Calculated properties

transition-state theory on rev-vdW-DF2//r2SCAN+rVV10 gives the reaction CoCp(CO)2 → Co(C5H5)(CO)* + CO* (CoCp(CO)2 = dicarbonyl(cyclopentadienyl)cobalt) on clean Cu(111) (0.88 nm² cell, gas at 10 Pa) (remark: this method missed its lab check on sticking probabilities; a structure isn't fully relaxed) an Arrhenius Ea of the reaction from the adsorbed state at 250 °C of 0.30 eV, a lg(k/s⁻¹) for the reaction starting from the adsorbed state, 250 °C of 10.2, a common logarithm of the rate coefficient for the reverse process (per second) at 250 °C of 8.1 and a log10(r_fwd / s⁻¹) per site at 250 °C, reverse reaction neglected of 4.1.
transition-state theory on r2SCAN+rVV10 predicts that the reaction Ru(EtCp)2 → C14H17Ru* + H* (by C-H scission; Ru(EtCp)2 = bis(ethylcyclopentadienyl)ruthenium) at a full inhibitor layer of ethanol (bound by EtOH + OH* → C2H5O* + H2O; 3.4 per nm²), less one molecule per cell, on amorphous MoO3 with 4.1 OH per nm² (a model of molybdenum's native oxide) (1.46 nm² cell, gas at 10 Pa) (remark: not checked against measurements; from a constrained structure, not a true saddle; its electronic state is in doubt; one patch of a glass that a learned potential made; the adsorbed precursor is ionized, so this holds only at about one per cell; with estimated vibrations) has an Arrhenius Ea of the reaction from the adsorbed state at 250 °C of 1.34 eV, a log10 of the prefactor of the reaction from the adsorbed state in s⁻¹ at 250 °C of 13.6, a lg(k/s⁻¹) for the reaction starting from the adsorbed state, 250 °C of 0.7 and a log10(r_fwd / s⁻¹) per site at 250 °C, reverse reaction neglected of -2.6.
transition-state theory on rev-vdW-DF2//r2SCAN+rVV10 predicts that the reaction O-[C10H23Si]* + MoCl5 → O-MoCl4* + [C10H23Si]Cl at a full inhibitor layer of (dimethylamino)dimethyl(octyl)silane (bound by SiMe2(nOct)(NMe2) + H* → SiC10H23* + C2H7N; 2.8 per nm²) on a-SiO₂ with an OH site density of 4.1 sites/nm² (1.45 nm² cell, gas at 10 Pa) (remark: not checked against measurements; one patch of a glass that a learned potential made; the slab has a lower form; with estimated vibrations) has a base-10 logarithm of the per-site net rate in s⁻¹ at 250 °C, assuming no competing reactions of -18.3, a base-10 logarithm of the per-site net rate in s⁻¹ at 400 °C, assuming no competing reactions of -14.4 and a base-10 logarithm of the per-site net rate in s⁻¹ at 550 °C, assuming no competing reactions of -11.8.
optB88-vdW//r2SCAN+rVV10 gives the reaction [C2H5O]* + Hf(NEtMe)4 → NEtMe* + [C2H5O]Hf(NEtMe)3 (Hf(NEtMe)4 = tetrakis(ethylmethylamido)hafnium) at a full inhibitor layer of ethanol (bound by EtOH + OH* → C2H5O* + H2O; 5.9 per nm²), less one molecule per cell, on a-HfO₂ with an OH site density of 6.7 sites/nm² (1.19 nm² cell) (remark: not checked against measurements; from a constrained structure, not a true saddle; one patch of a glass that a learned potential made) a transition-state level, with the zero of energy at the separated reactants of 0.81 eV.
transition-state theory on r2SCAN+rVV10 gives the reaction Mo(CO)6 → Mo(CO)5* + CO* at a full inhibitor layer of butanoic acid (bound by nPrCOOH → C4H7O2* + ½ H2; 5.6 per nm²), less one molecule per cell, on clean TiN(100) (1.78 nm² cell, gas at 10 Pa) (remark: not checked against measurements; a product has no bond to the surface, and might desorb; from a constrained structure, not a true saddle; the product can fall back, so it assumes a further step that takes 1 s; with estimated vibrations) a base-10 logarithm of the per-site net rate in s⁻¹ at 150 °C, assuming no competing reactions of -22.1, a base-10 logarithm of the per-site net rate in s⁻¹ at 250 °C, assuming no competing reactions of -20.9 and a base-10 logarithm of the per-site net rate in s⁻¹ at 350 °C, assuming no competing reactions of -20.1.
rev-vdW-DF2//r2SCAN+rVV10 predicts that the reaction [C6H6N]* + HfI4 → I* + [C6H6N]HfI3* at a full inhibitor layer of aniline (bound by aniline → C6H6N* + ½ H2; 2.7 per nm²) on clean W(110) (1.48 nm² cell) (remark: not checked against measurements; the top may be a constrained point on the way into the layer) has a transition-state level, with the zero of energy at the separated reactants of -0.68 eV.
transition-state theory on r2SCAN+rVV10 gives the reaction Ru(tmm)(CO)3 → C7H5O3Ru* + H* (by C-H scission; Ru(tmm)(CO)3 = tricarbonyl(trimethylenemethane)ruthenium) at a full inhibitor layer of 1,2-ethanedithiol (bound by ethanedithiol → C2H5S2* + ½ H2; 3.2 per nm²) on clean Ru(0001) (1.57 nm² cell, gas at 10 Pa) (remark: not checked against measurements; with estimated vibrations) a log10 of the prefactor of the reaction from the adsorbed state in s⁻¹ at 250 °C of 12.5 and a lg(k/s⁻¹) for the reaction starting from the adsorbed state, 250 °C of 2.3.
r2SCAN+rVV10 predicts that the reaction O-H* + Hf(MeCp)2Me(OMe) → O-Hf(MeCp)2Me* + MeOH (Hf(MeCp)2Me(OMe) = methoxo(methyl)bis(methylcyclopentadienyl)hafnium) on amorphous Si₂N₂O with surface coverages of 1.7 nm⁻² for NH₂, 3.4 nm⁻² for OH and 3.4 nm⁻² for NH (1.18 nm² cell) (remark: its edge-sharing tetrahedra may be unusually reactive; one patch of a glass that a learned potential made; the slab has a lower form) has a d(Hf–O) of the new bond in the product of 1.99 Å.
rev-vdW-DF2//r2SCAN+rVV10 predicts that HfCl4 adsorbed on a full inhibitor layer of octylphosphonic acid (bound by OctPO3H2 + NH2* → PC8H18O3* + NH3; 4.3 per nm²), less one molecule per cell, on amorphous Si3N4 with 4.3 NH2 and 4.3 NH per nm² (1.16 nm² cell) (remark: not checked against measurements; one patch of a glass that a learned potential made; the reference layer relaxed to a lower form; the slab has a lower form) has an adsorption energy of the intact molecule, negative when bound of -0.32 eV.
r2SCAN+rVV10 predicts that bis(acetylacetonato)dioxomolybdenum adsorbed on Cu native-oxide surrogate, Cu₂O(100) with 5.6 bridging OH per square nanometer (1.43 nm² cell) (remark: not checked against measurements; crowded by its periodic images) has an adsorption energy of the intact molecule, negative when bound of -1.70 eV.
HSE06-D3(BJ)//r2SCAN+rVV10 predicts that the reaction O-H* + SiHCl3 → O-SiHCl2* + HCl on a-Al₂O₃ with an OH site density of 7.2 sites/nm² (1.11 nm² cell) (remark: not checked against measurements; one patch of a glass that a learned potential made; other bonds change too; the slab has a lower form) has a reaction energy to the adsorbed products, relative to the separated reactants of -1.54 eV.
r2SCAN+rVV10 predicts that the reaction MoO2Cl2 → MoOCl2* + O* at a full inhibitor layer of pinacolborane (bound by HBpin → BC6H12O2* + ½ H2; 2.6 per nm²) on clean Mo(110) (1.54 nm² cell) (remark: not checked against measurements; from a constrained structure, not a true saddle; the top may be a constrained point on the way into the layer) has a transition-state level, with the zero of energy at the separated reactants of 0.38 eV and a ΔETS = ETS(with inhibitor) − ETS(without inhibitor), best site on each surface of 5.54 eV.